DFT results

Task: estimate the a thermal average over PBEsol's bands (fitted to HSE06's) result for AgCd2InS4 (I-42m).
Answer: electrons' conductivity mass on HSE06's bands 0.180 mₑ

Q: What does a thermal average over PBEsol's bands (fitted to HSE06's) give for SrZnO2 (Pnma)?
A: The electrons' conductivity mass on HSE06's bands is 0.357 mₑ.

Task: estimate the a thermal average over PBEsol's bands (fitted to HSE06's, with spin-orbit coupling) result for NaCd2InTe4 (I-42m).
Answer: electrons' conductivity mass on HSE06's bands 0.152 mₑ

Q: What does a thermal average over PBEsol's bands (fitted to HSE06's) give for NaZnP (P4/nmm)?
A: The electrons' conductivity mass on HSE06's bands is 0.286 mₑ.

Q: What does a thermal average over PBEsol's bands (fitted to HSE06's, with spin-orbit coupling) give for defect chalcopyrite HgGa2S4 (I-4)?
A: The electrons' conductivity mass on HSE06's bands is 0.231 mₑ.

Task: estimate the a thermal average over PBEsol's bands (fitted to HSE06's, with spin-orbit coupling) result for Zn3BeTe4 (I-42m) (carriers: both).
Answer: electrons' conductivity mass on HSE06's bands 0.219 mₑ and holes' conductivity mass on HSE06's bands 0.484 mₑ

Q: What does a thermal average over PBEsol's bands (fitted to HSE06's) give for Li2Si2O5 (Ccc2)?
A: The electrons' conductivity mass on HSE06's bands is 0.563 mₑ.

Q: What does a thermal average over PBEsol's bands (fitted to HSE06's) give for ordered In1.5Al0.5O3 (R-3)?
A: The electrons' conductivity mass on HSE06's bands is 0.266 mₑ and the holes' conductivity mass on HSE06's bands is 3.907 mₑ.

Q: What does a thermal average over PBEsol's bands (fitted to HSE06's, with spin-orbit coupling) give for Ag2WS4 (I-42m)?
A: The electrons' conductivity mass on HSE06's bands is 0.660 mₑ.

Q: What does a thermal average over PBEsol's bands (fitted to HSE06's, with spin-orbit coupling) give for chalcopyrite AgAlTe2?
A: The electrons' conductivity mass on HSE06's bands is 0.152 mₑ and the holes' conductivity mass on HSE06's bands is 0.551 mₑ.

Task: estimate the a thermal average over PBEsol's bands (fitted to HSE06's) result for NaNbS2 (P6_3/mmc).
Answer: electrons' conductivity mass on HSE06's bands 0.602 mₑ

Task: estimate the a thermal average over PBEsol's bands (fitted to HSE06's) result for ordered GaAs0.75P0.25 (P-43m).
Answer: electrons' conductivity mass on HSE06's bands 0.086 mₑ

Task: estimate the a thermal average over PBEsol's bands (fitted to HSE06's, with spin-orbit coupling) result for BaAgP (P6_3/mmc).
Answer: electrons' conductivity mass on HSE06's bands 0.520 mₑ

Task: estimate the a thermal average over PBEsol's bands (fitted to HSE06's, with spin-orbit coupling) result for AcAlO3 (Pm-3m).
Answer: electrons' conductivity mass on HSE06's bands 0.437 mₑ

Task: estimate the a thermal average over PBEsol's bands (fitted to HSE06's, with spin-orbit coupling) result for Ag2GaAlTe4 (I-4).
Answer: electrons' conductivity mass on HSE06's bands 0.135 mₑ

Q: What does a thermal average over PBEsol's bands (fitted to HSE06's) give for Zn4OSe3 (P-43m)?
A: The electrons' conductivity mass on HSE06's bands is 0.156 mₑ.

Q: What does a thermal average over PBEsol's bands (fitted to HSE06's) give for Be2Si2As3P (C2)?
A: The electrons' conductivity mass on HSE06's bands is 0.421 mₑ.

Q: What does a thermal average over PBEsol's bands (fitted to HSE06's) give for Ga3AlP4 (I-42m)?
A: The electrons' conductivity mass on HSE06's bands is 0.400 mₑ.

Q: What does a thermal average over PBEsol's bands (fitted to HSE06's) give for Zn2Al2S5 (P2_1)?
A: The electrons' conductivity mass on HSE06's bands is 0.292 mₑ.

Q: What does a thermal average over PBEsol's bands (fitted to HSE06's, with spin-orbit coupling) give for AgMg2InTe4 (I-42m)?
A: The electrons' conductivity mass on HSE06's bands is 0.171 mₑ.

Task: estimate the a thermal average over PBEsol's bands (fitted to HSE06's) result for 2H-SnS2 (P-3m1).
Answer: electrons' conductivity mass on HSE06's bands 0.460 mₑ

Q: What does a thermal average over PBEsol's bands (fitted to HSE06's) give for CuMg2AlSe4 (I-4) (carriers: electrons)?
A: The electrons' conductivity mass on HSE06's bands is 0.197 mₑ.

Task: estimate the a thermal average over PBEsol's bands (fitted to HSE06's, with spin-orbit coupling) result for Cu2CdSiTe2S2 (C2).
Answer: electrons' conductivity mass on HSE06's bands 0.185 mₑ

Task: estimate the a thermal average over PBEsol's bands (fitted to HSE06's) result for CaAl2P2 (P6_3/mmc).
Answer: electrons' conductivity mass on HSE06's bands 0.372 mₑ and holes' conductivity mass on HSE06's bands 0.269 mₑ